## SrCa5Mg4 (P4/mmm), (110) facet, 11.1 Å thick film
r2SCAN+SOC results
E_vac − EF: 3.0 eV

## Sc5SiTe4 (I4/m), (100) surface, 13.6 Å film
DFT-PBEsol results
E_vac − EF: 3.3 eV

## TiRh5 (Cmmm), (100) surface, 5.7 Å film
vdW-DF3-opt1 results
E_vac − EF: 4.9 eV

## AgAuPdSn (F-43m), (110) facet, 13.8 Å thick film
r2SCAN+rVV10 results
E_vac − EF: 4.6 eV

## TaNb2Si2 (P4/mbm), (100) surface, 13.4 Å film
rev-vdW-DF2 results
E_vac − EF: 4.5 eV

## ZrAu2Al (Fm-3m), (110) facet, 9.3 Å thick film
optPBE-vdW results
E_vac − EF: 4.7 eV

## Cu4MnSe4 (I-42m), (001) facet, 11.1 Å thick film
DFT-HSE06 results
remark: doubtful: this k-mesh is coarse for a metal
E_vac − EF: 4.8 eV

## hexagonal rhodium monoboride, (10-10) facet, 11.6 Å thick film
r2SCAN+rVV10 results
E_vac − EF: 4.4 eV

## V4ZnC2S (P-6m2), (11-20) surface, 7.5 Å film
N12 results
E_vac − EF: 3.8 eV

## TiCoAs (Pnma), (010) facet, 5.5 Å thick film
DFT-HSE06 results
E_vac − EF: 4.3 eV

## YTe2 (P4/nmm), (100) facet, 6.6 Å thick film
optPBE-vdW results
E_vac − EF: 5.0 eV

## AuSn3Sb (P21/c), (100) surface, 9.6 Å film
DFT-HSE06 results
E_vac − EF: 4.3 eV

## NiSeS (P213), (001) facet, 11.3 Å thick film
DFT-HSE06 results
E_vac − EF: 4.8 eV

## PdTe5 (P2/m), (100) facet, 10.2 Å thick film
DFT-PBEsol results
E_vac − EF: 4.6 eV

## V3Mo2Rh (P4/mmm), (101) facet, 8.6 Å thick film
DFT (LDA) results
E_vac − EF: 3.5 eV

## HfZrNbS6, ultrathin sheet
DFT-HSE06 results
E_vac − EF: 5.4 eV

## Sr2PbGe2 (Cmmm), (100) facet, 6.0 Å thick film
DFT-PBEsol results
E_vac − EF: 3.4 eV

## YGaGe (P3m1), (11-20) facet, 6.2 Å thick film
DFT-HSE06 results
remark: doubtful: the cell's symmetry or starting geometry may have kept it from a lower structure
E_vac − EF: 4.2 eV

## WRh3 (Pmmn), (100) facet, 4.3 Å thick film
r2SCAN+SOC results
E_vac − EF: 5.1 eV

## Zr3Mn2Zn (P4/mmm), (101) facet, 12.1 Å thick film
GAM results
remark: doubtful
E_vac − EF: 3.4 eV

## TaTi2Sn2Se10 (C2/m), sheet, 2 layers
rVV10 results
E_vac − EF: 5.6 eV

## Pd5NiGeSi2 (Amm2), (010) facet, 5.6 Å thick film
DFT-r2SCAN results
E_vac − EF: 4.7 eV

## Ti2NbSi6 (C222), (001) surface, 19.7 Å film
rev-vdW-DF2 results
E_vac − EF: 4.0 eV

## VWGe4 (P4/mmm), (101) facet, 9.1 Å thick film
DFT-PBEsol results
E_vac − EF: 4.9 eV

## SrCa4Mg, film with its surfaces parallel to the (110) planes, ~8 Å thick, indexed on the ordered crystal's axes
rMS-RPBEl results
E_vac − EF: 2.7 eV

## Pd4In3Al (P4/mmm), (110) surface, 11.1 Å film
HSE12 results
remark: doubtful
E_vac − EF: 4.6 eV

## KNa2Sb, film with its surfaces parallel to the (110) planes, thickness of about 8 Å, with substitution of the outermost Na by Ag
DFT-HSE06 results
E_vac − EF: 3.6 eV

## ZrRuIrAl (F-43m), (110) surface, 6.6 Å film
DFT-r2SCAN results
E_vac − EF: 4.3 eV

## MnAl6Si2 (P-62m), (10-10) surface, 17.7 Å film
DFT (LDA) results
E_vac − EF: 3.9 eV

## tin arsenide (SnAs), film with its surfaces parallel to the (110) planes, thickness of about 12 Å, with substitution of the outermost Sn by Ge
DFT-PBEsol results
E_vac − EF: 4.8 eV

## Ti3Co2Cu3 (P-62m), (10-10) facet, 16.8 Å thick film
SCAN+rVV10 results
E_vac − EF: 4.0 eV

## BaZn2AlGe (I4mm), (100) facet, 11.1 Å thick film
DFT-r2SCAN results
E_vac − EF: 3.3 eV